Calculated properties

Within PBEsol, a (001) slab of Ge4 Ni3 (C2/m) (4.7 Å thin film) is found to have an electron work function of 4.59 eV.
The (110) surface of ScIrBi (F-43m) (9.0 Å film) was studied in PBEsol, where its electron work function equals 3.97 eV.
A (100) slab of Ca1 Co2 P2 (P4/nmm) (11.5 Å thin film) was studied in HSE06, where its electron work function equals 3.83 eV.
Within LDA, I$_\text{S}$ (site 4 of 6) in a sheet of As1 S6 Sb3 (1 of 18 replaced) is found to have an electron work function of 4.66 eV.